Computed values

1. beta-Sn3N4(0001) surface (space group P63/m, No. 176), 3.4 Å film: DFT-PBEsol surface energy 0.9 J/m²
2. InAl2(10-10) surface (space group P-3m1, No. 164), 10.6 Å film: DFT-PBEsol surface energy 0.6 J/m²
3. Ni3Fe (space group I4/mmm), (100) surface, 7.0 Å film: DFT-PBEsol surface energy 2.7 J/m²
4. Pb2SSe(11-20) surface (space group R-3m, No. 166), 4.2 Å film: DFT-PBEsol surface energy 0.3 J/m²
5. CaAg (space group Cmcm), (001) surface, 4.7 Å film: DFT-PBE surface energy 0.6 J/m²
6. tetragonal ZrAl3(1 0 0) surface, 6.0 Å film: DFT-r2SCAN surface energy 1.8 J/m²
7. NbWMo2(0 1 0) surface (space group Cmm2, No. 35), 9.1 Å film: DFT-PBE surface energy 2.8 J/m²
8. wurtzite ZnSe(11-20) surface, 8.1 Å film: Stillinger-Weber (force field) surface energy 1.0 J/m² [observed: ZnSe (F-43m): surface energy 0.6 J/m² ((110) face, fracture energy, fracture experiments)]
9. Cd2SSe(11-20) surface (space group R3m, No. 160), 4.2 Å film: PET-OMat-S (machine-learned potential) surface energy 0.2 J/m²
10. rock-salt TiC (space group Fm-3m), (001) surface, 8.6 Å film: BLYP surface energy 1.3 J/m² [observed: TiC (Fm-3m): mean surface energy 1.19 J/m² (face)]
11. In2Ga2AlP5 (space group R3m), (11-20) surface, 8.0 Å film: DFT (LDA) (remark: doubtful: it includes the strain energy of another functional's geometry) surface energy 0.8 J/m²
12. SnSiO4 (space group Pmn21), (100) surface, 4.4 Å film: rigid-ion Morse (force field) surface energy 2.1 J/m²
13. Co2NiSi6(1 0 1) surface (space group I4/mmm, No. 139), 3.7 Å film: PET-OMat-S (machine-learned potential) surface energy 1.5 J/m²
14. PdNiGeSi(0 1 0) surface (space group Pmn21, No. 31), 5.7 Å film: DFT-r2SCAN surface energy 1.4 J/m²
15. PtVSi(10-10) surface (space group P63/mmc, No. 194), 7.3 Å film: MACE-MPA-0 (machine-learned potential) surface energy 1.6 J/m²
16. Al2CO(11-20) surface (space group P-6m2, No. 187), 10.4 Å film: MACE-MPA-0 (machine-learned potential) surface energy 1.3 J/m²
17. TaWN2(1 0 0) surface (space group Imm2, No. 44), 7.3 Å film: PET-MAD-S 1.6 (machine-learned potential) surface energy 2.5 J/m²
18. Cd(0 0 1) surface (space group I4/mmm, No. 139), 7.2 Å film: DFT-r2SCAN surface energy 0.9 J/m² [observed: Cd (phase not stated): mean surface energy 0.67 J/m² (573 K)]
19. 6H-ZnS(10-10) surface, 11.1 Å film: DFT-PBE surface energy 0.7 J/m²
20. CuAlTe2 (space group I-42d), (110) surface, 8.5 Å film: DFT-PBE (remark: doubtful: it includes the strain energy of another functional's geometry) surface energy 0.4 J/m²
21. Sr2HfTiO6(1 0 0) surface (space group I4/m, No. 87), 5.6 Å film: MACE-MPA-0 (machine-learned potential) surface energy 0.9 J/m²
22. WC-type NbN(11-20) surface (space group P-6m2, No. 187), 10.3 Å film: DFT-PBE (remark: doubtful: it includes the strain energy of another functional's geometry) surface energy 2.9 J/m²
23. VWC(1 0 0) surface (space group Pmn21, No. 31), 5.9 Å film: DFT-PBE surface energy 3.5 J/m²
24. Hg2SeTe(11-20) surface (space group P3m1, No. 156), 4.4 Å film: DFT-r2SCAN (remark: doubtful: it includes the strain energy of another functional's geometry) surface energy 0.1 J/m²